First-principles data

Calculations on Pt3Mn4 (R3) (at 20 GPa) with PBEsol (remark: not the ground state) yield a calculated band gap of 0.00 eV.
Calculations on RuO₄ (C2/c, No. 15) with HSE06+D3 yield a calculated band gap of 3.88 eV.
With HSE06, we obtain for Zn2SnGeAsSb3 (P1) (at 1.5 GPa) (remark: doubtful) a calculated band gap of 0.53 eV.
With PBEsol, we obtain for AlMn (Pm3̄m, No. 221) (parallel spins) a calculated band gap of 0.00 eV.
Calculations on GaCuOSe (P3m1, No. 156) (at 7.5 GPa) with PBEsol yield a calculated band gap of 0.00 eV.
Calculations on Cu3Se2 (R32) (+3.6% biaxial strain in the (0001) plane) with LDA yield a calculated band gap of 0.00 eV.
With HSE06, we obtain for Be₄Mg₃S₃Te₄ (R3m, No. 160) a calculated band gap of 1.93 eV.
With HSE06, we obtain for ZnWSi₂ (I4̄m2, No. 119) a calculated band gap of 0.00 eV.
With PBEsol, we obtain for Pt3AuSi6 (R-3m) a calculated band gap of 0.00 eV.
With HSE06, we obtain for Pb₃Te₂Br₂ (C2/m, No. 12) ((001)-plane biaxial strain: +0.75%) a calculated band gap of 1.60 eV.
With rVV10, we obtain for C₁₄H₁₂Br₄ (P1̄, No. 2) (at 1 GPa) a calculated band gap of 2.01 eV.
With HSE06+D3(BJ), we obtain for 3R-TaS₂ ((0001)-plane biaxial strain: +1%) a calculated band gap of 0.00 eV.
With HSE06, we obtain for InAt (Fm3̄m, No. 225) a calculated band gap of 1.29 eV.
Calculations on InPd₂Zr₂P (I4̄2d, No. 122) with HSE06 yield a calculated band gap of 0.72 eV.
With HSE06+D3, we obtain for Sn2PtS6 (C2/m) (-0.5% biaxial strain in the (001) plane) a calculated band gap of 2.31 eV.
Calculations on Cr₅VTa₄ (P4/mmm, No. 123) with HSE06 yield a calculated band gap of 0.00 eV.